{"compound": "V12NiSi3 (vanadium nickel silicide)", "space_group": "Pmmm", "method": "r2SCAN meta-GGA", "E_f [eV/atom]": -0.42}
{"compound": "Zr-Ru-Ir compound ZrRuIr2", "space_group": "P4/mmm", "method": "r2SCAN meta-GGA", "E_f [eV/atom]": -0.60}
{"compound": "Ag2 Ge1 Sb1 Te4", "space_group": "P2/m", "method": "r2SCAN+rVV10", "E_f [eV/atom]": -0.08}
{"compound": "Ti-Ru-Zn compound Ti4Ru5Zn", "space_group": "P4/mmm", "method": "r2SCAN meta-GGA", "E_f [eV/atom]": -0.69}
{"compound": "P1 S5 Tl1 Zr1", "space_group": "P-1", "method": "r2SCAN+rVV10", "E_f [eV/atom]": -0.94}
{"compound": "BiNbSe2", "space_group": "R-3m", "method": "r2SCAN meta-GGA", "E_f [eV/atom]": -0.63}
{"compound": "LaNiRuGe2", "space_group": "I-4m2", "method": "r2SCAN meta-GGA", "E_f [eV/atom]": -0.68}
{"compound": "V4Mo3Fe", "space_group": "P4/mmm", "method": "r2SCAN meta-GGA", "E_f [eV/atom]": -0.10}
{"compound": "Sb2 Te1 Y3", "space_group": "Immm", "method": "r2SCAN+rVV10", "E_f [eV/atom]": -1.51}
{"compound": "Tl3InNp2Se6 (thallium indium neptunium selenide)", "space_group": "C2/m", "method": "r2SCAN+rVV10", "E_f [eV/atom]": -1.09}
{"compound": "Cs1 F5 Rb1 Sb1", "space_group": "Cmcm", "method": "r2SCAN meta-GGA", "E_f [eV/atom]": -2.83}
{"compound": "Ca-Pd-Zn compound Ca2PdZn", "space_group": "P4/mmm", "method": "r2SCAN meta-GGA", "E_f [eV/atom]": -0.42}
{"compound": "MnInZrS3 (manganese indium zirconium sulfide)", "space_group": "Cmcm", "method": "r2SCAN meta-GGA", "E_f [eV/atom]": -1.18}
{"compound": "TlGdP2S6", "space_group": "P21", "method": "r2SCAN+rVV10", "E_f [eV/atom]": -0.94}
{"compound": "Zr-Pt-Zn compound ZrPt2Zn", "space_group": "Pmmn", "method": "r2SCAN meta-GGA", "E_f [eV/atom]": -0.98}
{"compound": "Hf-V-Ru compound Hf2V3Ru", "space_group": "R-3m", "method": "r2SCAN meta-GGA", "E_f [eV/atom]": -0.33}
{"compound": "La-Pt-Al compound La2Pt3Al5", "space_group": "Ibam", "method": "r2SCAN meta-GGA", "E_f [eV/atom]": -1.07}
{"compound": "Ba2Pt9Al16", "space_group": "Immm", "method": "r2SCAN meta-GGA", "E_f [eV/atom]": -0.98}
{"compound": "Ti-Nb compound Ti7Nb3", "space_group": "Immm", "method": "r2SCAN meta-GGA", "E_f [eV/atom]": 0.07}
{"compound": "La2Au4Ga3Si (lanthanum gold gallium silicide)", "space_group": "P-4m2", "method": "r2SCAN meta-GGA", "E_f [eV/atom]": -0.72}
{"compound": "As1 Au1 Te2 Y4", "space_group": "P2/m", "method": "r2SCAN+rVV10", "E_f [eV/atom]": -1.47}
{"compound": "ordered Mg0.5Zn0.5S", "space_group": "Cm", "method": "r2SCAN meta-GGA", "E_f [eV/atom]": -1.30}
{"compound": "La2 O2 Sb2 Ti1 Zn1", "space_group": "P-4m2", "method": "r2SCAN meta-GGA", "E_f [eV/atom]": -1.97}
{"compound": "Ca2AgGaF8 (calcium silver gallium fluoride)", "space_group": "Cmmm", "method": "r2SCAN meta-GGA", "E_f [eV/atom]": -3.25}